Computed values

Q: What does MS1 give for a neutral Te vacancy defect (site 3 of 9) in a sheet of Sc2Bi2Sb2Te9 (30 atoms per supercell) (remark: doubtful)?
A: The IP is 4.67 eV.

Task: estimate the MS0 result for the (11-20) surface plane of rhombohedral ordered Mg0.2Hg0.4Zn0.4Te (space group R3m) (4.5 Å thin film).
Answer: electron affinity (EA) 3.42 eV

Task: estimate the r2SCAN result for Pd5Se4 (space group P21/c).
Answer: DOS within ~0.4 eV of EF 0.432 states/eV per atom, Voigt–Reuss–Hill shear modulus 30.09 GPa, VRH-averaged elastic modulus E 82.76 GPa, Poisson's ratio (Voigt–Reuss–Hill average) 0.375, speed of sound (longitudinal, polycrystalline) 4.256 km/s and transverse elastic wave velocity in the polycrystal 1.903 km/s

Q: What does PBEsol give for rhombohedral magnesium zirconium nitride (MgZr2N) (space group R3m) (remark: without LO-TO splitting)?
A: The highest phonon wavenumber at q = 0 (without LO–TO splitting) is 530 cm-1.

Task: estimate the r2SCAN+D4 result for the (11-20) surface plane of hexagonal ordered Ba0.5Ca0.5As (space group P-6m2) (11.8 Å thin film) (remark: doubtful).
Answer: work function φ 2.80 eV

Q: What does r2SCAN+rVV10 give for Al incorporated on the Co sublattice (site 2 of 3) in tetragonal Fe7Co5Ni2 intermetallic (space group P4/mmm) (dopant: Al, 20%)?
A: The DOS within ~0.4 eV of EF is 0.732 states/eV per atom, the spin polarization near EF is -61.00 %, the M_tot per cell is 29.17 μ_B and the largest local spin magnetic moment μ_spin is 3.208 μ_B.

Q: What does HSEsol give for a (10-11) slab of MgPd6Ga8 intermetallic (film thickness ~12 Å, plane indexed on the ordered lattice, Al replacing the outermost Ga atoms)?
A: The DOS within ~0.2 eV of EF is 0.234 states/eV per atom.

Task: estimate the PET-OMat-S (machine-learned potential) result for hexagonal iron lead germanide (Fe3PbGe2) (space group P6/mmm).
Answer: bulk modulus K 111 GPa